DFT results

## Li2VF6 (P42/mnm), Pb substituting for Li, 1 in 8
DFT (r2SCAN) results
net spin magnetic moment per cell: 5 Bohr magnetons
largest single-site spin moment (m_max): 1.146 Bohr magnetons

## MoNbN (P3m1, No. 156), (11-20) slab, 4.6 Å thick layer
DFT-PBEsol results
electron work function: 3.74 eV

## Ca4PBr5 (C2/m), (010) surface, 6.2 Å film
r²SCAN+SOC results
theoretical band-gap energy: 1.58 eV

## Pd4HfCa3 (P4/mmm, No. 123), Zr incorporated on the Hf sublattice (Zr_Hf), 1 out of 4
r²SCAN+SOC results
energy of substitution: 0.01 eV

## CdK2GeO4 (I-4, No. 82), (100) slab, 8.8 Å thick layer
HISS results
theoretical band-gap energy: 4.42 eV

## MgPt3Ga3 (R-3), (10-11) surface, 11.0 Å film
DFT-PBEsol results
average DOS within approximately ±0.2 eV of the Fermi level: 0.328 states/eV per atom

## In3Pd2 (P-3m1, No. 164)
MS-PBEl results
average DOS within approximately ±0.4 eV of the Fermi level: 0.271 states/eV per atom

## CuAg4 (P4/mmm, No. 123), (110) slab, 4.0 Å thick layer
DFT (LDA) results
electron work function: 4.74 eV

## W2IrRh (I4/mmm), neutral Ir vacancy, 32-atom cell
r²SCAN+D3(BJ)+SOC results
average DOS within approximately ±0.4 eV of the Fermi level: 0.552 states/eV per atom

## Mg2NiBr6 (C2/m)
HSE06+D3 results
largest single-site spin moment (m_max): 1.614 Bohr magnetons

## AuInBi (P3m1)
DFT (r2SCAN) results
enthalpy of formation: -0.12 eV atom⁻¹

## ZrSiC2 (P3m1, No. 156), neutral C monovacancy (V_C) (site 4 of 8), pure-element reservoirs, 48-atom supercell
DFT-PBEsol results
formation enthalpy: 1.27 eV

## VRbBr3 (P63/mmc, No. 194)
PBEsol+U results
largest single-site spin moment (m_max): 2.602 Bohr magnetons
expt.: ordered moment = 1.53 μB (for V, neutron diffraction)

## Ni4AgAl5 (P4/mmm), neutral Ag vacancy, 40-atom cell, from the pure elements
DFT (r2SCAN) results
formation enthalpy: 0.51 eV

## ordered Ge0.75Si0.25 (P3m1, No. 156), N incorporated on the Si sublattice (N_Si) (site 1 of 4), 1 out of 12
DFT (r2SCAN) results
cell parameter a: 3.926 angstrom
cell parameter along the c axis: 25.79 angstrom
doped-site bond distance d_avg, averaged over the 4 nearest neighbours: 2.081 angstrom
change in cell volume per atom: -2.389 %

## VMnCsCl6 (P312, No. 149), (11-20) slab, 9.5 Å thick layer
WC results
largest single-site spin moment (m_max): 4.635 Bohr magnetons

## rubidium calcium fluoride (P4/mbm, No. 127)
PBEsol+D3(BJ) results
theoretical band-gap energy: 6.43 eV
expt.: RbCaF3 (perovskite, Pm-3m): band gap = 10.8 eV (impurity luminescence excitation spectrum)

## Al6GaInSb8 (Cm, No. 8)
BEEF-vdW results
V/N: 31.3 A^3/atom

## Al3Fe2Si (Fd-3m, No. 227), Pt incorporated on the Fe sublattice (Pt_Fe), 1 out of 8
DFT-PBEsol results
energy of substitution: -0.48 eV

## In3ZnBa (I4mm, No. 107)
DFT-PBEsol results
average DOS within approximately ±0.4 eV of the Fermi level: 0.358 states/eV per atom

## Cd2KCsP2 (P-3m1, No. 164), (11-20) slab, 4.4 Å thick layer
HLE17 results
VBM depth below vacuum: 2.96 eV

## LuLiRb2Cl6 (Fm-3m, No. 225), neutral Lu monovacancy (V_Lu), pure-element reservoirs, 40-atom supercell
AM05 results
remark: doubtful: it includes the strain energy of another functional's geometry
formation enthalpy: 11.16 eV

## TeSe2 (C2, No. 5)
GW (G₀W₀@r²SCAN) results
theoretical largest eigenvalue gap in the neighborhood of the Fermi level: 1.192 eV
theoretical energy of the lowest unoccupied state relative to the highest occupied state: 1.192 eV

## CrNbTe5 (P21/m, No. 11)
DFT-PBEsol results
average DOS within approximately ±0.4 eV of the Fermi level: 0.348 states/eV per atom
degree of spin polarisation around EF: 28.47 %
largest single-site spin moment (m_max): 2.905 Bohr magnetons